Formula; Case; Method; Remark; Result
MoH2Cp2 adsorbed on Si-terminated Mo5Si3(110); -; rev-vdW-DF2; -; "ZPE change on adsorption 0 eV; net atoms-in-molecules (AIM) charge of the adsorbate 0.12 e; work function change upon adsorption at one adsorbate per 1.68 nm² -1.35 eV; top harmonic vibrational frequency of the adsorbed species 3186 1/cm"
SiHF3 on Ni-terminated delta-Ni2Si(100) (axes b < a < c); -; rev-vdW-DF2; some starts fell apart, so it may be short-lived; "ZPE change on adsorption -0.03 eV; net atoms-in-molecules (AIM) charge of the adsorbate -0.14 e; work function change upon adsorption at one adsorbate per 1.05 nm² 0.62 eV; top harmonic vibrational frequency of the adsorbed species 1837 1/cm"
Ru(Me-amd)2(CO)2 adsorbed on Ru(10-11); Me-amd: N,N'-dimethylacetamidinate; rev-vdW-DF2; some starts fell apart, so it may be short-lived; "ZPE change on adsorption -0.02 eV; net atoms-in-molecules (AIM) charge of the adsorbate -1.13 e; work function change upon adsorption at one adsorbate per 1.59 nm² -1.05 eV; top harmonic vibrational frequency of the adsorbed species 3090 1/cm"
MeCpH adsorbed on Sc/Si-terminated ScSi(010) (axes c < a < b); MeCpH: 1-methylcyclopentadiene; rev-vdW-DF2; -; "ZPE change on adsorption -0.04 eV; net atoms-in-molecules (AIM) charge of the adsorbate -1.07 e; work function change upon adsorption at one adsorbate per 1.16 nm² 0.15 eV; top harmonic vibrational frequency of the adsorbed species 3124 1/cm"